Computed values

* CdSiP2 (I-42d), P on Cd's site: HSE transition level above valence band (+3/+2) 0.13 eV, transition level below conduction band (+3/+2) 1.88 eV, transition level above valence band (+2/+1) 0.40 eV, transition level below conduction band (+2/+1) 1.61 eV, transition level above valence band (+1/0) 1.08 eV, transition level below conduction band (+1/0) 0.94 eV